Simulation summary

Crystal, System, Method, Remark, Result
(101) surface of α-cristobalite SiO₂ with a single-silanol density of 4.9 nm⁻², "N atom (in C12H33N4Ti; bonded to H, 2 C and Ti) of reacted Ti(NEtMe)4 (turned into C12H33N4Ti (with H from the slab, on O)), coverage = 0.61/nm2", r²SCAN+rVV10, other products may be lower, bond length N-H 1.02 Å; shortest bond length N-C 1.47 Å; longest bond length N-C 1.49 Å; bond length N-Ti 2.28 Å; height above the adsorbate-free surface's top heavy atom 1.6 Å
β-Si₃N₄(0001) surface with 6.0 NH₂ and 6.0 NH groups per nm², "N atom (in H4HfN2; bonded to 2 H and Hf; one of 2 alike) of the adsorbed product of the step N-H* + N-Hf(NH2)3* → (N)2Hf(NH2)2* + NH3 (earlier: HfCl4 binds at N-H and loses Cl as HCl, then NH3 replaces the grafted group's Cl with NH2, releasing HCl (three times)), coverage = 0.67/nm2", r²SCAN+rVV10, the product may have lower forms, bond length N-H 1.01 Å; bond length N-Hf 2.07 Å; height above the adsorbate-free surface's top heavy atom 2.4 Å